tetragonal Ga2Mo2Hf (space group P4/mbm, No. 127) / optB88-vdW / calculated bandgap 0.0 eV